formula	symmetry	system	functional	remark	result
bare α-quartz SiO2(0001), closed by siloxane bridges	-	band of the antisymmetric Si-O stretch of O bonded to two Si (one mode per cell) at the reacting site after the step SiMe3(NMe2) → SiMe3* + NMe2*, 1.4 nm² cell	rev-vdW-DF2	not checked against measurements; the product may have lower forms	infrared intensity (per cell, field normal to the surface) 180 km/mol
HfO2	Pca21	Si on Hf's site next to Si on Hf's site, charge -2, C1 symmetry, local vibrational mode: the 2nd highest of 7	HSE06 at r²SCAN's lattice	its lab check passed, but had no case like this	harmonic wavenumber 931 cm-1
alpha-alumina	-	Si_Al-Si_Al complex, charge +1, spin 1/2, about C1 symmetry, nucleus: Al with 6 O at 1.84 to 1.98 Å, 3.36 Å from the atom with the most spin	r²SCAN on HSE06 geometries	this charge is never the stable one	quadrupole coupling eQVzz/h of ²⁷Al 2.65 MHz; net spin on the atom (in its Voronoi cell) 0.005 electrons